Simulation summary

compound  space group  method  result  expt.
Ba5Bi3O  I4/mcm  r2SCAN+rVV10 shifted to the HSE06 gap  real part of the refractive index at 589 nm with the electric field perpendicular to c 3.67; index of refraction for c-polarized light (589 nm) 3.99  -
ordered Mg0.5Zn0.5Te  Cm  r2SCAN+rVV10 shifted to the HSE06 gap  n (λ = 589 nm, E at 15° to c) 2.66; index of refraction along b at a wavelength of 589 nm 2.68; n(589 nm) at 12° from the a axis 2.70  -
Bi2 Ca2 Sr1  P-3m1  r2SCAN shifted to the HSE06 gap + SOC  real part of the refractive index at 589 nm with the electric field perpendicular to c 3.62; index of refraction for c-polarized light (589 nm) 3.94  -
Ca3 Cl8 Ge1  R-3m  r2SCAN+rVV10 shifted to the HSE06 gap  real part of the refractive index at 589 nm with the electric field perpendicular to c 1.88; index of refraction for c-polarized light (589 nm) 1.81  -
Br6 Na1 Pb2 Tl1  R3  r2SCAN shifted to the HSE06 gap + SOC  real part of the refractive index at 589 nm with the electric field perpendicular to c 2.35; index of refraction for c-polarized light (589 nm) 2.32  -
Fr2 H2 Pt1  I4/mmm  r2SCAN+rVV10 shifted to the HSE06 gap  real part of the refractive index at 589 nm with the electric field perpendicular to c 3.19; index of refraction for c-polarized light (589 nm) 2.32  -
In1 Mn1 S3 Sc1  Cmcm  r2SCAN shifted to the HSE06 gap  n_a(589 nm) 3.28; index of refraction along b at a wavelength of 589 nm 3.28; index of refraction for c-polarized light (589 nm) 3.22  -
K2Sb2Se3S  P1  r2SCAN+rVV10 shifted to the HSE06 gap  index of refraction at 26° to the b-axis for a wavelength of 589 nm 2.53; n(589 nm) at 32° from the a axis 2.93; n (λ = 589 nm, E at 9° to c) 3.49  -
BaCaCuF7  P21/c  r2SCAN shifted to the HSE06 gap  n(589 nm) at 19° from the a axis 1.61; index of refraction along b at a wavelength of 589 nm 1.63; n (λ = 589 nm, E at 21° to c) 1.65  -
Ba1 N3 W1  P1  r2SCAN shifted to the HSE06 gap  n (λ = 589 nm, E at 22° to c) 2.70; index of refraction at 20° to the b-axis for a wavelength of 589 nm 2.85; n(589 nm) at 13° from the a axis 3.27  -
K3GdSi2O7  P63/mcm  r2SCAN shifted to the HSE06 gap  real part of the refractive index at 589 nm with the electric field perpendicular to c 1.63; index of refraction for c-polarized light (589 nm) 1.64  -
Na2 O3 Sn1  C2/m  r2SCAN shifted to the HSE06 gap  index of refraction at 589 nm for light polarized perpendicular to the ab-plane 1.76; index of refraction along b at a wavelength of 589 nm 1.81; n_a(589 nm) 1.81  -
LuAlO3 perovskite  -  r2SCAN shifted to the HSE06 gap  n_a(589 nm) 1.95; index of refraction along b at a wavelength of 589 nm 1.92; index of refraction for c-polarized light (589 nm) 1.95  refractive index = 1.94 (298 K, Ce-activated)
C13H13BrN2O2  P21  r2SCAN+rVV10 shifted to the HSE06 gap  n (λ = 589 nm, E at 3° to c) 1.61; index of refraction along b at a wavelength of 589 nm 1.79; refractive index at 589 nm nearly parallel to a* 1.83  -
NaYCdF6  P3  r2SCAN shifted to the HSE06 gap  real part of the refractive index at 589 nm with the electric field perpendicular to c 1.54; index of refraction for c-polarized light (589 nm) 1.56  -
BaGdF5  C2/c  r2SCAN shifted to the HSE06 gap  n(589 nm) at 38° from the a axis 1.53; n (λ = 589 nm, E at 41° to c) 1.55; index of refraction along b at a wavelength of 589 nm 1.55  -